vdW-DF2 run on GaAl2BN4 (I-42m), -2% biaxial strain in the (001) plane finished: average volume per atom = 9.7 Å^3/atom
PET-MAD-S 1.6 (machine-learned potential) run on Cd2Zn2S3Se (Amm2) finished: average volume per atom = 23.1 Å^3/atom
DFT (PBEsol) run on CaZn3Se4 (P-43m) finished: average volume per atom = 25.2 Å^3/atom
PET-MAD-S 1.6+D3(BJ) (machine-learned potential) run on Bi2Te2O7 (C2/m), -2% [100] uniaxial strain finished: average volume per atom = 16.1 Å^3/atom